Computed values

CaAu$_{3}$Sb$_{2}$ in Immm; r2SCAN; volume-normalized absorption cross section of a small nanosphere in water (400–700 nm) 16 μm²/μm³; volume-normalized absorption cross section of a small nanosphere in water (700–1350 nm) 3.6 μm²/μm³
BaAu$_{2}$GaAl in I-4m2; r2SCAN; volume-normalized absorption cross section of a small nanosphere in water (400–700 nm) 19 μm²/μm³; volume-normalized absorption cross section of a small nanosphere in water (700–1350 nm) 5.1 μm²/μm³